First-principles data

Crystal, Case, Theory, Remark, Maximum guest harmonic frequency in the frozen-host approximation [cm⁻¹], 2nd highest harmonic vibrational wavenumber of the guest in the rigid glass [cm⁻¹], 3rd highest harmonic normal-mode frequency of the gas species with the glass network fixed [cm⁻¹], Harmonic vibrational frequency of the guest's 4th highest mode with the glass atoms frozen [cm⁻¹], Harmonic vibrational frequency of the guest's 5th highest mode with the glass atoms frozen [cm⁻¹], Harmonic vibrational frequency of the guest's 6th highest mode with the glass atoms frozen [cm⁻¹]
GeS2 in non-crystalline form, "one N2 molecule, at one cell's lowest site, centred 3.32 Å from the nearest atom of the undisturbed glass, closest contact N to S 3.13 Å, at rest", r2SCAN+rVV10, a learned potential made the glass, 2490, 130, 100, 80, 70, 50